Simulation summary

compound & system & functional & remark & result \\
\hline
defect complex V_O + 2 H near the heterointerface of an amorphous SiO$_{2}$ film on amorphous InGaZnO$_{4}$ & 1.6 Å into the amorphous SiO2 from interface 1 & hybrid DFT (HSE06) & one site in one model; the passivant doesn't stay bonded at the defect; includes a wider rearrangement of the stack; its depth differs with its charge; not checked against measurements & reaction energy of passivation with H$_{2}$ as the atomic reservoir, E$_{F}$ at midgap of amorphous InGaZnO$_{4}$ (negative if exothermic) -3.14 eV \\
a Ga dangling bond (backed by two As and one O) with added H near the interface of Al2O3 on cation-terminated In0.5Ga0.5As(001) & 0.4 Å into the In0.5Ga0.5As from interface 1, the upper cation-terminated (001) face of In0.5Ga0.5As against Al2O3 & HISS & one site in one model; a lower structure may be missing; not checked against measurements & passivation reaction energy relative to H$_{2}$ molecules, with the Fermi level at In$_{0.5}$Ga$_{0.5}$As midgap (negative if exothermic) -0.32 eV \\
defect complex V_O + 2 H near the heterointerface of an amorphous Al$_{2}$O$_{3}$ film on amorphous SiO$_{2}$ & 2.1 Å into the amorphous Al2O3 from interface 1 & DFT (r2SCAN) & one site in one model; an unsure charge correction; a lower structure may be missing; not checked against measurements & reaction energy of passivation with H$_{2}$ as the atomic reservoir, E$_{F}$ at midgap of amorphous Al$_{2}$O$_{3}$ (negative if exothermic) 0.19 eV \\
defect complex V_O + 2 H near the heterointerface of an amorphous HfO$_{2}$ film on amorphous InGa$_{3}$Zn$_{2}$O$_{8}$ & 6.3 Å into the amorphous InGa3Zn2O8 from interface 1 & HISS & one site in one model; a nearby site is lower; a lower state of another sort isn't counted; a lower structure may be missing; the passivant doesn't stay bonded at the defect; the defect moves or rebonds away from this site; includes a wider rearrangement of the stack; not checked against measurements & reaction energy of passivation with H$_{2}$ as the atomic reservoir, E$_{F}$ at midgap of amorphous InGa$_{3}$Zn$_{2}$O$_{8}$ (negative if exothermic) -4.18 eV \\
Si vacancy with added 4 H near the interface of SiO2 on the polar faces of 4H-SiC & 3.2 Å into the 4H-SiC from interface 1, the Si face, (0001), of 4H-SiC against SiO2 & hybrid DFT (HSE06) & one site in one model; the defect moves or rebonds away from this site; not checked against measurements & ΔE$_{pass}$ (molecular H$_{2}$ reference, E$_{F}$ at 4H-SiC midgap, negative if exothermic) -6.45 eV \\
near-interface W_In after H addition in a stack of amorphous Al$_{2}$O$_{3}$ on (001)-oriented bixbyite In$_{2}$O$_{3}$ & 0.9 Å into the bixbyite In2O3 from interface 1 & hybrid DFT (HSE06) & one site in one model; the passivant doesn't stay bonded at the defect; its depth differs with its charge; not checked against measurements & energy of the passivation reaction (products minus reactants), with the atomic chemical potential set by H$_{2}$ molecules and E$_{F}$ at the centre of the gap of bixbyite In$_{2}$O$_{3}$ -1.68 eV \\
Mg on Zn's site with added H near the interface of amorphous HfO2 on amorphous InGaZn4O7 & 2.3 Å into the amorphous InGaZn4O7 from interface 1 & HISS & one site in one model; not checked against measurements & reaction energy of passivation with H$_{2}$ as the atomic reservoir, E$_{F}$ at midgap of amorphous InGaZn$_{4}$O$_{7}$ (negative if exothermic) -2.29 eV \\
N dangling bond (backed by two Si) with added H near the interface of SiO2 on Si3N4 (model 2) & 0.9 Å into the amorphous Si3N4 from interface 2 & DFT (r2SCAN) & one site in one model; a lower structure may be missing; not checked against measurements & reaction energy of passivation with H$_{2}$ as the atomic reservoir, E$_{F}$ at midgap of amorphous Si$_{3}$N$_{4}$ (negative if exothermic) -1.17 eV \\